Calculated properties

formula; space group; method; average volume per atom [Å³/atom]
cubic Be4MnV; F-43m, No. 216; r2SCAN meta-GGA; 9.4
LuHfNbO6; P-1; r2SCAN+rVV10; 11.9